Calculated properties

Formula & System & Theory & Remark & Result \\
\hline
α-cristobalite SiO2(101) with 4.9 single silanols per nm² & etch step (*O)2SiF2 + SF4(g) → (*O)SiF3 + *OSF3 (SF4 breaking the Si-O back bond; once the site has reacted with 1 HF), 1.63 nm² cell & HSE06-D3(BJ)//r2SCAN+rVV10 & r2SCAN+rVV10 missed its lab check on barriers & barrier height ΔE‡ above the adsorbed pre-reaction complex 1.28 eV; transition-state energy minus the sum of the isolated reactant energies 0.81 eV; reverse activation energy 0.33 eV; effective activation energy E_a,eff (greatest rise from any state to any later state) 1.28 eV \\
Cl-terminated Si(100)-(2×1), one Cl per dimer atom & etch step (*Ge)SiCl3 + Cl(g) → *Ge• + SiCl4(g) (Cl• breaking the last Si-Ge back bond, from the Si side; once the site has reacted with 2 Cl2; Ge in place of three of the site's Si neighbours), 1.18 nm² cell & HSE06-D3(BJ)//r2SCAN+rVV10 with a ωB97M-V cluster correction & r2SCAN+rVV10 missed its lab check on barriers; a lower path may exist; includes the strain of a crowded layer; semilocal DFT tends to lower or remove radicals' barriers & barrier height measured from the adsorbed state 0.79 eV \\
Si0.5Ge0.5(100)-(2×1), with one H on each dimer atom & etch step (*Si)2GeF2 + HF(g) → (*Si)GeF3 + *SiH (HF breaking the Ge-Si back bond; once the site has reacted with 1 HF), at a site where one Ge atom starts bonded to F at 1.74, F at 1.76, Si at 2.39, Si at 2.39 Å, 1.22 nm² cell & HSE06-D3(BJ)//r2SCAN+rVV10 & r2SCAN+rVV10 missed its lab check on barriers; one random arrangement of the alloy & barrier height measured from the adsorbed state 2.09 eV; relative energy of the transition state, with the separated reactants as zero 1.70 eV; reverse activation energy 1.82 eV \\
amorphous Si3N4 with 4.3 NH2 and 4.3 NH per nm² & reaction Ru(tmm)(CO)3 → Ru(tmm)(CO)2* + CO (Ru(tmm)(CO)3 = tricarbonyl(trimethylenemethane)ruthenium), 1.16 nm² cell & HSE06-D3(BJ)//r2SCAN+rVV10 & r2SCAN+rVV10 missed its lab check on barriers; its edge-sharing tetrahedra may be unusually reactive; one patch of a glass that a learned potential made; the slab has a lower form & barrier height measured from the adsorbed state 1.60 eV; transition-state level, with the zero of energy at the separated reactants 0.84 eV \\